DFT results

We ran HSE06 on AsBaO6Te [P312, No. 149] and found that its calculated least direct gap is 3.46 eV. We ran HSE06 on C6H6N2O [P21/c, No. 14] and found that its calculated least direct gap is 4.85 eV and its calculated band gap with spin-orbit coupling is 4.72 eV. We ran HSE06 on RbBeCl3 [Cmc21] and found that its calculated least direct gap is 7.07 eV and its calculated band gap with spin-orbit coupling is 6.91 eV. We ran r2SCAN on CsGe [P-43n, No. 218] and found that its calculated least direct gap is 1.75 eV. We ran HSE06 on CoCu2O6Se [P-1, No. 2] and found that its calculated least direct gap is 2.05 eV. We ran HSE06 on PbFe3(PO4)(SO4)(OH)6 [R3m] and found that its calculated least direct gap is 3.74 eV and its calculated band gap with spin-orbit coupling is 3.73 eV. We ran HSE06 on YO [P-3m1] and found that its calculated least direct gap is 1.43 eV and its calculated band gap with spin-orbit coupling is 1.15 eV. We ran HSE06 on C2H4N3O4PZn [Pca21, No. 29] and found that its calculated least direct gap is 6.83 eV and its calculated band gap with spin-orbit coupling is 6.83 eV. We ran r²SCAN+U on Ba2FFeO3 [P4/nmm, No. 129] and found that its calculated least direct gap is 2.83 eV. We ran HSE06 on HfVS4 [C2/m] and found that its calculated least direct gap is 0.55 eV. We ran HSE06 on SiAsTe3 [R-3] and found that its calculated least direct gap is 1.15 eV, its calculated band gap with spin-orbit coupling is 0.89 eV and its calculated least direct gap with spin-orbit coupling is 0.93 eV. When Bi2O5Sr2 [Pnma, No. 62] is calculated with HSE06, the calculated least direct gap is 3.27 eV, the calculated band gap with spin-orbit coupling is 3.16 eV and the calculated least direct gap with spin-orbit coupling is 3.23 eV.